First-principles data

1. Nb2Ru (space group I4/mmm): PBEsol resistivity times mean free path, ρλ (mean over directions) 8.077 10⁻¹⁶ Ω m², resistivity times mean free path, ρλ (in the basal plane) 7.691 10⁻¹⁶ Ω m², Poisson's ratio (Hill average) 0.380, longitudinal speed of sound in a polycrystal 5.642 km/s, transverse speed of sound in a polycrystal 2.482 km/s, elastic Debye temperature 329.9 K